First-principles data

| Crystal | Theory | Remark | Reaction energy at infinite separation of the adsorbed species [eV] |
|---|---|---|---|
| the reaction CO2* → CO* + O* on Ru(10-15) | optB88-vdW//rev-vdW-DF2 | not checked against measurements | -0.97 |